DFT results

RbInBr2 (21-34) surface (R-3m) by r2SCAN+rVV10 → surface energy 0.2 J m-2
CoAl2 (111) surface (Fd-3m), spin-restricted by r2SCAN → surface energy 1.9 J m-2
Pt4SeS3 (114) surface (P-4m2) by r2SCAN → surface energy 1.0 J m-2
IrB3 (10-10) surface (P6_3/mmc) by r2SCAN → surface energy 1.6 J m-2
Zr8Bi (221) surface (Cmcm) by r2SCAN (remark: perhaps lowered by a distortion) → surface energy 1.4 J m-2
Ba2LuBiO6 (11-23) surface (R-3) by r2SCAN → surface energy 1.1 J m-2
3R-AgInO2 (01-15) surface by r2SCAN → surface energy 1.0 J m-2
LaRhHg (10-11) surface (P-62m) by r2SCAN → surface energy 0.9 J m-2